Calculated properties

We ran PET-OMAD-S+D3(BJ) (machine-learned potential) on ordered AgIn0.5Ga0.5SeTe (C2) (+3% biaxial strain in the (001) plane, other dimensions held) and found that its frequency of the lowest Γ-point optical mode (negative values denote imaginary frequencies) is 26.55 1/cm.
When CuScS2 (I-42d) (+2.25% shear strain between [001] and [110]) is calculated with DFT (PBEsol), the frequency of the lowest Γ-point optical mode (negative values denote imaginary frequencies) is 57.21 1/cm, the average high-frequency dielectric constant is 8.689 and the mean long-wavelength refractive index is 2.948.
When ZnSiAsP (I212121) is calculated with r2SCAN meta-GGA, the frequency of the lowest Γ-point optical mode (negative values denote imaginary frequencies) is 93.29 1/cm, the average high-frequency dielectric constant is 10.18 and the mean long-wavelength refractive index is 3.191.
We ran PET-OMat-S (machine-learned potential) on LuPt2Si2 (I4/mmm) and found that its frequency of the lowest Γ-point optical mode (negative values denote imaginary frequencies) is 32.67 1/cm.
When Rb2PtSe2 (Immm) (+3.6% biaxial strain in the (100) plane) is calculated with DFT (PBEsol), the frequency of the lowest Γ-point optical mode (negative values denote imaginary frequencies) is 44.47 1/cm, the average high-frequency dielectric constant is 5.902 and the mean long-wavelength refractive index is 2.429.
When ordered W0.5Mo0.5SiC2 (P3m1) (+1% uniaxial strain along [0001]) is calculated with PET-OMat-S (machine-learned potential), the frequency of the lowest Γ-point optical mode (negative values denote imaginary frequencies) is 51.58 1/cm.
When RbNaTeCl6 (P312) (on the lattice of RbNaTeBr6) is calculated with r2SCAN meta-GGA, the frequency of the lowest Γ-point optical mode (negative values denote imaginary frequencies) is 27.11 1/cm, the average high-frequency dielectric constant is 2.491, the mean long-wavelength refractive index is 1.578 and the linear birefringence (e-ray index minus o-ray index) is -0.072.
When TiPt2Se5Te (Cm) (at 1.5 GPa) is calculated with r2SCAN+D3(BJ), the frequency of the lowest Γ-point optical mode (negative values denote imaginary frequencies) is 40.63 1/cm.
We ran r2SCAN meta-GGA on In2Al2N3As (Cm) and found that its frequency of the lowest Γ-point optical mode (negative values denote imaginary frequencies) is 83.83 1/cm.
When Ba2CrSbO6 (Fm-3m) (+0.75% biaxial strain in the (111) plane) is calculated with HSE06 hybrid DFT, the frequency of the lowest Γ-point optical mode (negative values denote imaginary frequencies) is 126.6 1/cm.
We ran DFT-LDA on NiAlP (F-43m) and found that its frequency of the lowest Γ-point optical mode (negative values denote imaginary frequencies) is 266.7 1/cm.
When In6P2As3Sb (P-4m2) is calculated with DFT-LDA, the frequency of the lowest Γ-point optical mode (negative values denote imaginary frequencies) is 33.71 1/cm.
We ran PET-OMat-S (machine-learned potential) on TiV2MoO6 (R3) (-1.2% biaxial strain in the (11-20) plane) and found that its frequency of the lowest Γ-point optical mode (negative values denote imaginary frequencies) is 193.7 1/cm.
We ran PET-OMAD-S+D3(BJ) (machine-learned potential) on GaOF (R3m) (at 6 GPa) and found that its frequency of the lowest Γ-point optical mode (negative values denote imaginary frequencies) is 216.0 1/cm.
We ran DFT (PBEsol) on AlB2N2P (I-4m2) (-3% uniaxial strain along [110]) and found that its frequency of the lowest Γ-point optical mode (negative values denote imaginary frequencies) is 276.2 1/cm, its average κ_L at 300 K is 86.77 W/mK, its κ_lat ⊥ c at 300 K is 94.00 W/mK and its average κ_L at 300 K (isotopically pure) is 89.63 W/mK.
We ran DFT (PBEsol) on Ag3Tl2BiO6 (C2/m) (+0.8% biaxial strain in the (100) plane) and found that its frequency of the lowest Γ-point optical mode (negative values denote imaginary frequencies) is 10.19 1/cm.
When ordered Y3Al0.5Ga0.5N (Fm-3m) (+6.75% shear strain between [110] and [001]) is calculated with HSE06 hybrid DFT, the frequency of the lowest Γ-point optical mode (negative values denote imaginary frequencies) is 44.64 1/cm.
When RuPdSi2 (Fm-3m) is calculated with MACE-MPA-0 (machine-learned potential), the frequency of the lowest Γ-point optical mode (negative values denote imaginary frequencies) is 94.26 1/cm.
We ran HSE06 hybrid DFT on Ga3AlP2Sb2 (P3m1) and found that its frequency of the lowest Γ-point optical mode (negative values denote imaginary frequencies) is 44.01 1/cm.
We ran HSE06 hybrid DFT on VSb2 (I4/mcm) (-2% biaxial strain in the (110) plane) and found that its frequency of the lowest Γ-point optical mode (negative values denote imaginary frequencies) is 125.6 1/cm.
When Ba5In (P4/mmm) is calculated with DFT (PBEsol), the frequency of the lowest Γ-point optical mode (negative values denote imaginary frequencies) is 24.14 1/cm.
When LuTaN2O (Ima2) is calculated with r2SCAN meta-GGA, the frequency of the lowest Γ-point optical mode (negative values denote imaginary frequencies) is 70.74 1/cm, the average high-frequency dielectric constant is 8.704 and the mean long-wavelength refractive index is 2.950.
When cubic FeS2 (at 15 GPa) is calculated with r2SCAN meta-GGA, the frequency of the lowest Γ-point optical mode (negative values denote imaginary frequencies) is 239.8 1/cm, the average κ_L at 300 K is 74.85 W/mK and the average κ_L at 300 K (isotopically pure) is 82.97 W/mK. Experimentally, FeS2 (Pa-3) at ambient pressure has a thermal conductivity of 38 W/(m K) (273 K).
We ran r2SCAN meta-GGA on YAuGa (P63/mmc) (remark: doubtful) and found that its frequency of the lowest Γ-point optical mode (negative values denote imaginary frequencies) is 32.72 1/cm.